First-principles data

Within r2SCAN, K2BaPuO4 (P2/m) is found to have an electron density-of-states effective mass of 2.2 m₀, an effective density of states in the conduction band at 300 K of 8.2e+19 cm⁻³, a gap to the next-higher conduction band in the same spin channel of 0.16 eV, a mh of 20 m₀, a mh* (DOS) of 12 m₀ and a VB effective density of states at 300 K of 1e+21 cm⁻³.
NaCuCrTe₃ (P2₁/m, #11) was studied in r2SCAN+rVV10, where its volume equals 25.1 Å^3/atom.
TiPdAuGa (F-43m, #216) was studied in r2SCAN, where its avg. Bader vol. (Ti) equals 9.9 Å3, its avg. Bader vol. (Pd) equals 18.5 Å3, its avg. Bader vol. (Au) equals 21.1 Å3 and its avg. Bader vol. (Ga) equals 13.4 Å3.
BaAlSn (Pnma) was studied in r2SCAN, where its avg. Bader vol. (Ba) equals 30.2 Å3, its avg. Bader vol. (Al) equals 22.8 Å3 and its avg. Bader vol. (Sn) equals 43.1 Å3.
Within HSE06, Na₂CeGeTe₄ (P2/m, #10) is found to have a calculated E_gap of 0.81 eV.
Zr6Co2Ru (Immm) was studied in r2SCAN, where its absorption cross section per particle volume (C_abs/V) for a small sphere immersed in water, 400 to 700 nm equals 11 μm²/μm³ and its absorption cross section per particle volume (C_abs/V) for a small sphere immersed in water, 700 to 1350 nm equals 3.6 μm²/μm³.
Within HSE06, Ni2CrO2(BO3) (Pbam) is found to have a maximum absolute local magnetic moment on Cr (atomic-sphere integration) of 2.46 μ_B, a maximum absolute local magnetic moment on Ni (atomic-sphere integration) of 1.71 μ_B and a maximum absolute local magnetic moment on O (atomic-sphere integration) of 0.14 μ_B.
CsCe₂Cl₆ (P-31m, #162) was studied in r2SCAN+U, where its linear pressure coefficient of Eg equals 9.3 meV/GPa, its calculated band-gap deformation potential dE_g/d ln V equals -0.08 eV, its calculated direct-gap volume deformation potential aV equals -0.30 eV, its relative change in magnetic moment per unit volumetric strain, (dM/M)/(dV/V) equals 0.00 and its modulus of hydrostatic compression equals 8.2 GPa.